First-principles data

K5H4F [R-3m] | DFT-HSE06 | strong-absorption onset (α = 10 μm⁻¹): 4.759 eV | reflectance (589 nm): 5.050 % | real refractive index (589 nm): 1.580 | imaginary refractive index (589 nm): 0.000 | real refractive index (193 nm): 1.565 | imaginary refractive index (193 nm): 0.956
PdO2F5 [P1] | r2SCAN+D3(BJ) (remark: doubtful: two programs disagree under rev-vdW-DF2) | unit cell dimension b: 4.772 Å | shortest O nearest-neighbour distance: 1.165 Å | d_max from O to its first coordination shell: 1.165 Å
YW4Cu3O12 (yttrium tungsten copper oxide) [Im-3, #204] | r2SCAN+rVV10 | mean density of states in a window of roughly ±0.4 eV centred on EF: 0.441 states/eV per atom
Tl2PbBr4 [C2/m], -3.6% uniaxial strain along [100], other dimensions held | DFT-PBEsol | calculated minimum direct energy gap: 1.623 eV
ZnMoCl6 (zinc molybdenum chloride) [R-3, #148] | N12 | mean density of states in a window of roughly ±0.2 eV centred on EF: 0.597 states/eV per atom | electron spin polarization in an energy window around EF: 100 % | largest atomic spin magnetic moment: 1.611 μ_B
MgCu5 [P-62m] | EAM (force field) | single-crystal elastic constant C44: 28.10 GPa | Poisson's ratio from the Hill-averaged bulk and shear moduli: 0.411 | longitudinal wave velocity of the polycrystalline aggregate: 4.404 km/s | transverse sound velocity vt of the polycrystalline aggregate: 1.712 km/s | elastic Debye temperature θD: 239.0 K
HgBi2O4 (mercury bismuth oxide) [C2/m, #12] | DFT-r2SCAN (remark: doubtful) | average electron effective mass: 1.05 m_0
intermetallic Ni7PtSn8 [P-3m1, #164], under uniaxial strain of -0.75% in the [1-100] direction | HISS | mean atomic volume: 17.0 Å³/atom
Nb2FeNi9 [P4/mmm] | MACE-MPA-0 (machine-learned potential) | ΔHf: -0.16 eV per atom
WAlO4 [C2/m] | DFT-PBEsol (remark: doubtful) | harmonic mean of the directional hole effective masses: 4.654 m_0
C12H12Te4 [C2/m, #12], at 4.5 GPa | HSE06+D3 | calculated bandgap energy: 0.68 eV
intermetallic Hf4MnFe3 [P4/mmm, #123] | DFT-r2SCAN | lattice parameter a: 3.125 Å | c-axis lattice parameter: 12.56 Å | mass density: 12.68 g/cm³ | average nearest-neighbor distance: 2.701 Å | shortest Hf nearest-neighbour distance: 2.689 Å | d_max from Hf to its first coordination shell: 2.730 Å